Compound & Case & Theory & Remark & Energy of the reversed state relative to the start, with the dopants left in place [meV per formula unit] & Spontaneous polarization (half the charge switched along c) [μC/cm²] \\
\hline
Al,W-codoped polar orthorhombic Hf$_{0.5}$Zr$_{0.5}$O$_{2}$ (Pca2₁) with 6.25% Al and 3.12% W on the cation sites & stress-free, one SQS (Zr$_{15}$Hf$_{14}$Al$_{2}$WO$_{64}$), homogeneous switching, polar layers become spacers and spacers become polar & r2SCAN+rVV10 & not checked against measurements & 8.9 & 44.4 \\
Si,Sn-codoped polar orthorhombic HfO$_{2}$ (Pca2₁) with 6.25% Si and 6.25% Sn on the cation sites & cell relaxed to zero stress, single Hf$_{28}$Si$_{2}$Sn$_{2}$O$_{64}$ SQS, all units switched together via the tetragonal structure & r2SCAN+rVV10 & not checked against measurements; the polar phase is strongly distorted; the tetragonal structure is distorted & 13.6 & 33.6 \\